DFT results

| compound | symmetry | case | functional | remark | result |
|---|---|---|---|---|---|
| gas-phase reaction Al(C2H5)2(dmap) → Al(dmap) + CH3CH2CH2CH3 | - | dmap: 1-dimethylamino-2-propoxide | r2SCAN-D4//PBE0-D3(BJ) | not checked against measurements | ΔH_r(T = 298 K) 144.8 kJ/mol |
| amorphous oxide with a metal composition of In:Ga:Zn = 2:3:1 | - | O atom (bonded to 3 In and 1 Zn; 3.09 Å from the defect) at interstitial H (charge -1; as H on metal; nearest metals Zn at 1.6 Å, Ga at 1.9 Å, Zn at 2.3 Å, Ga at 2.8 Å and Ga at 3.0 Å) | HSE06 on r2SCAN geometries | such values missed their lab check; a learned potential made the glass; usually not the lowest form at this charge | ¹⁷O quadrupolar coupling constant C_Q -0.58 MHz |
| silicon dangling bond backed by two Si and one Ge near the interface of SiO2 on Si0.5Ge0.5(001) biaxially strained to Si | - | 0.8 Å into the Si0.5Ge0.5 from interface 2, total charge 0, reaction: Si• + H2 → Si-H + H | r2SCAN + transition-state theory with a kT/h prefactor | one path at one site in one model; the released atom ends up bonded, not free; the same calculation in HSE06 missed its lab check | log10 of the zero-point-energy-corrected forward reaction frequency in Hz (s⁻¹) at 125 °C 1.2; log10 of the zero-point-energy-corrected forward reaction frequency in Hz (s⁻¹) at 400 °C 6.2 |
| ruthenium monoaluminide | Pm-3m, #221 | vacancy-mediated nickel diffusion, on Al's site, paired with a vacancy of Al, rich limits set by the pure elements or spontaneous vacancies, ignoring other compounds | PBEsol on r2SCAN geometries | the same calculation in r2SCAN missed its lab check; a lower, disordered structure isn't counted; an upper bound; the vacancy wasn't relaxed in its final electronic state; diffusion in real samples may be far faster | diffusion activation energy at the equilibrium vacancy concentration under Ru-rich conditions 5.71 eV; diffusion activation energy at the equilibrium vacancy concentration under Al-rich conditions 6.96 eV |
| a-Al2O3 with an OH site density of 7.2 sites/nm² | - | reaction [C6H5S]* + Mo(CO)6 → [C6H5S]Mo(CO)5* + CO at a full inhibitor layer of benzenethiol (bound by PhSH + OH* → C6H5S* + H2O; 2.7 per nm²), less one molecule per cell,, 1.11 nm² cell, gas at 10 Pa | transition-state theory on rev-vdW-DF2//r2SCAN+rVV10 | not checked against measurements; one patch of a glass that a learned potential made; the slab has a lower form; with estimated vibrations | Arrhenius activation energy of the reaction from the adsorbed state at 250 °C 1.09 eV; log10 of the rate constant from the adsorbed state in s⁻¹ at 250 °C 2.6; base-10 logarithm of the reverse rate coefficient in s⁻¹ at 250 °C 6.8; log10 of the fraction of impinging molecules that react at 250 °C -10.0 |
| the reaction Mo(NH2)Br* + H* → Mo(NH2)* + HBr* on Mo/N-terminated β-Mo2N(001) | - | - | RPBE//rev-vdW-DF2 | this method puts whole depositions too far uphill; the program warned about an electronic state | reaction energy with each species adsorbed separately 2.63 eV |
| interstitial oxygen just below the Al/Sc-terminated (111) surface of Al3Sc | - | the most weakly bound atom of an adsorbed layer of 4.6 O atoms/nm² (4 per cell), with the others left on the surface, most stable site up to 2.15 Å deep | rev-vdW-DF2 | - | frozen-host frequency of the lowest-lying of the three vibrational modes of the oxygen atom 323 cm⁻¹; O vibrational frequency (second highest of three modes, frozen lattice) 418 cm⁻¹; highest of the three vibrational frequencies of O (host atoms fixed) 585 cm⁻¹ |
| gas-phase dissociation YCl3(SMe2) → YCl3 + Me2S | - | - | PBE0-D3(BJ)//ωB97X-D3(BJ) | not checked against measurements | BDE at 0 K 1.30 eV |